Compound	Space group	Case	Functional	Result
SnTi$_2$S$_4$Te$_2$	#8	-	DFT (LDA)	DOS near E$_F$ (about ±0.4 eV) 0.332 states/eV per atom
ScGe$_2$	#15	point defect Zr$_{\mathrm{Sc}}$, 1 in 10	DFT-PBEsol	DOS near E$_F$ (about ±0.4 eV) 0.376 states/eV per atom
Cu$_2$Ag$_3$La$_2$	#12	-	vdW-DF-C09	DOS near E$_F$ (about ±0.4 eV) 0.626 states/eV per atom
CrTa$_2$C$_3$	#164	point defect Hf$_{\mathrm{Cr}}$, 1 in 8	DFT-HSE06	DOS near E$_F$ (about ±0.4 eV) 0.169 states/eV per atom; spin polarisation of the electronic states near the Fermi level -11.41 %; net spin magnetization integrated over the cell 18.29 μB; maximum site-projected spin moment 2.607 μB
AlTi$_2$C MAX phase	-	point defect Li$_{\mathrm{Al}}$, 1 in 8	DFT-HSE06	DOS near E$_F$ (about ±0.4 eV) 0.345 states/eV per atom
GaPt$_6$Ba$_2$Ge	#166	neutral point defect Pt$_{\mathrm{i}}$, 30-atom cell	DFT-HSE06	DOS near E$_F$ (about ±0.4 eV) 0.309 states/eV per atom
TcCsCl$_6$	#166	neutral point defect Tc$_{\mathrm{i}}$, 32-atom cell	r²SCAN+SOC	DOS near E$_F$ (about ±0.4 eV) 0.945 states/eV per atom
Ta$_3$Te$_5$Se	#8	-	HSE06+D3(BJ)	DOS near E$_F$ (about ±0.4 eV) 0.264 states/eV per atom; energy relative to the composition-weighted average of TaTe$_2$ and TaSe$_2$ in their C2/m forms 0.287 meV atom⁻¹
Al$_3$NiPt$_2$	#115	point defect Ga$_{\mathrm{Al}}$ (site 1 of 3), 1 in 12	DFT-PBEsol	DOS near E$_F$ (about ±0.4 eV) 0.508 states/eV per atom
Ti5Si3	I4/mcm	neutral Ti vacancy (14-fold site), 32-atom cell	DFT (LDA)	DOS near E$_F$ (about ±0.4 eV) 1.028 states/eV per atom
TiMo6Al	C2/m	neutral Mo vacancy (next to 2 Al, 4 Mo and 2 Ti), 24-atom cell	MS1	DOS near E$_F$ (about ±0.4 eV) 0.749 states/eV per atom
Ga$_2$CuZr$_6$	#157	point defect Cd$_{\mathrm{Ga}}$, 1 in 12	optPBE-vdW	DOS near E$_F$ (about ±0.4 eV) 1.160 states/eV per atom
Nb$_5$Se$_4$	#87	point defect Li$_{\mathrm{Nb}}$ (7-fold site), 1 in 15	GFN1-xTB (tight binding)	DOS near E$_F$ (about ±0.4 eV) 1.305 states/eV per atom
Sn$_{15}$NbIr$_8$	#216	-	optB88-vdW	DOS near E$_F$ (about ±0.4 eV) 0.420 states/eV per atom
Sn$_2$Si$_3$	#8	point defect In$_{\mathrm{Sn}}$ (site 1 of 4), 1 in 12	DFT-PBEsol	DOS near E$_F$ (about ±0.4 eV) 0.099 states/eV per atom
CoIrZrSc	#216	-	DFT-PBEsol	DOS near E$_F$ (about ±0.4 eV) 0.666 states/eV per atom; spin polarisation of the electronic states near the Fermi level 2.40 %; maximum site-projected spin moment 0.996 μB
Y2Ru3Cu	R-3m	neutral Y-on-Cu antisite, 24-atom cell	DFT-r2SCAN	DOS near E$_F$ (about ±0.4 eV) 0.959 states/eV per atom
GaTa$_2$C MAX phase	-	point defect Ag$_{\mathrm{Ta}}$, 1 in 16	OFR2	DOS near E$_F$ (about ±0.4 eV) 0.353 states/eV per atom
LaRh3	C2/m	Pt substituting for Rh (site 3 of 3), 1 in 27	rev-vdW-DF2	DOS near E$_F$ (about ±0.4 eV) 0.994 states/eV per atom
Hf3Zr3P2As2	Cm	-	DFT-HSE06	DOS near E$_F$ (about ±0.4 eV) 0.370 states/eV per atom; energy relative to the composition-weighted average of Hf$_3$PAs and Zr$_3$PAs in their Cmcm forms -1.314 meV atom⁻¹
TaW2CrN4	P1	neutral W vacancy (site 1 of 2), 32-atom cell	mBEEF	DOS near E$_F$ (about ±0.4 eV) 0.309 states/eV per atom; spin polarisation of the electronic states near the Fermi level -7.48 %; net spin magnetization integrated over the cell 0.568 μB; maximum site-projected spin moment 2.555 μB
Pt3Al	I4/mcm	Pb substituting for Al, 1 in 8	DFT-HSE06	DOS near E$_F$ (about ±0.4 eV) 0.415 states/eV per atom
Hf$_3$Sc$_2$YN$_6$	#12	neutral point defect V$_{\mathrm{Sc}}$, 36-atom cell	DFT-PBEsol	DOS near E$_F$ (about ±0.4 eV) 0.202 states/eV per atom
RuTi$_6$Si$_{11}$	#1	far pair	DFT-r2SCAN	DOS near E$_F$ (about ±0.4 eV) 0.458 states/eV per atom; E$_{int}$ of the pair (< 0 for attraction) -0.236 eV
Y8Ge3PS4	R-3m	neutral Ge interstitial, 32-atom cell	DFT-r2SCAN	DOS near E$_F$ (about ±0.4 eV) 0.224 states/eV per atom
IrY$_2$Si$_2$	#12	-	DFT (LDA)	DOS near E$_F$ (about ±0.4 eV) 0.607 states/eV per atom
Al$_8$IrHf$_2$	#123	-	DFT-PBEsol	DOS near E$_F$ (about ±0.4 eV) 0.366 states/eV per atom
NiCo2Se4	I41/amd	Sb substituting for Se, 1 in 16	r²SCAN+rVV10+SOC	DOS near E$_F$ (about ±0.4 eV) 0.550 states/eV per atom
Sn$_3$Ge$_2$	#8	-	r²SCAN+SOC	DOS near E$_F$ (about ±0.4 eV) 0.076 states/eV per atom
alpha-AlTi$_3$C$_2$	-	point defect Au$_{\mathrm{Al}}$, 1 in 8	DFT-HSE06	DOS near E$_F$ (about ±0.4 eV) 0.257 states/eV per atom
AlFeSi	#107	-	DFT-HSE06	DOS near E$_F$ (about ±0.4 eV) 0.116 states/eV per atom; spin polarisation of the electronic states near the Fermi level 99.65 %; maximum site-projected spin moment 1.474 μB
Y$_5$CN$_4$	#166	-	DFT-HSE06	DOS near E$_F$ (about ±0.4 eV) 0.160 states/eV per atom